DFT results

Formula & Symmetry & System & Theory & Remark & Result \\
\hline
ordered In₀.₅Al₀.₅P & P-4m2, tetragonal & erbium at the indium position & r2SCAN & - & nearest-neighbour Er–P distance, charge state 0 2.65 Å; erbium displacement from the lattice site in the 0 charge state 0.02 Å \\
the gas-phase protolysis AlH(CH3)Cl + HCl → AlHCl2 + CH4 & - & - & transition-state theory with Eckart tunneling on ωB97M-V//ωB97X-D3(BJ) & this method missed its lab check on rates & log10 of the high-pressure-limit rate constant (cm³ molecule⁻¹ s⁻¹) at 100 °C -15.1; log10 of the high-pressure-limit rate constant (cm³ molecule⁻¹ s⁻¹) at 200 °C -14.7; log10 of the high-pressure-limit rate constant (cm³ molecule⁻¹ s⁻¹) at 300 °C -14.4; log10 of the high-pressure-limit rate constant (cm³ molecule⁻¹ s⁻¹) at 400 °C -14.1 \\
Bi adatom on freestanding 1H-MoS₂ (monolayer) with one Mo atom substituted by Re & - & - & rev-vdW-DF2 on r2SCAN+rVV10 geometries & not checked against measurements; assumes that the spin changes freely & Eb for penetration through the sheet, from the most stable site 6.73 eV \\
ZrB₂ & P6/mmm, hexagonal & diffusion of interstitial beryllium & r2SCAN & - & local magnetic moment on Be in the most stable configuration 0 μB; ΔV_rel (ground state) 16.3 Å3; closest Be-B contact in the lowest-energy structure 1.95 Å \\